low-density amorphous InGaZnO4 (5.24 g/cm³), Ga atom (bonded to 4 O at 1.81 to 1.85 Å) (the higher in coupling of 2 such), non-defective cell, melt-quench realization 8 / DFT-r2SCAN (remark: such values missed their lab check; a learned potential made the glass) / ⁷¹Ga QCC (C_Q) 12.9 MHz / quadrupole asymmetry parameter η 0.86